Simulation summary

DFT-r2SCAN predicts that NaBe4TaO7 (F-43m) has a calculated band gap of 4.62 eV. DFT-r2SCAN gives Ca2MgN3Ni3 (Amm2) a formation energy of -0.61 eV/atom. r²SCAN+rVV10 gives PoTe (Fm-3m) a density of 8.18 g/cm³, an energy above competing phases of 35 meV/atom, a cohesive energy of 2.45 eV/atom and a states at Fermi level of 0.55 per eV per atom. DFT-r2SCAN predicts that KO2Rh (R-3m) has a volume of 12.6 Å³/atom. DFT-r2SCAN gives BiLaO2Te (I41/amd) an electronic permittivity of 8.25. DFT-r2SCAN gives CrPSe3 (C2/m) a volume of 24.0 Å³/atom. DFT-r2SCAN predicts that Li2N2Th (P-3) has an electronic permittivity by r2SCAN of 6.31. r²SCAN+rVV10 predicts that HgS3Sn (C2221) has a net magnetic moment of 0.00 μB/atom. G0W0 with the Bethe-Salpeter equation (from r²SCAN) gives O6SSb2 (C2) an energy of the lowest direct exciton by G0W0 and the Bethe-Salpeter equation of 5.55 eV and a calculated binding energy of the exciton that the optical gap counts of 0.87 eV. DFT-r2SCAN gives Ir7Y9 (R-3) a volume of 22.2 Å³/atom. r²SCAN+rVV10 gives As2CsNi2 (I4/mmm) a volume of 22.3 Å³/atom. DFT-r2SCAN predicts that AgAl2 (I4/mcm) has a density of 5.16 g/cm³, a cohesive energy of 3.25 eV/atom and a states at Fermi level of 0.331 per eV per atom.